First-principles data

Q: What does LAK give for orthorhombic Lu3Pt3InSn2 (space group Amm2) (remark: doubtful: it includes the strain energy of another functional's geometry)?
A: The energy of mixing from LuPtSn and LuPtIn in the P-62m structure is -0.097 meV/atom.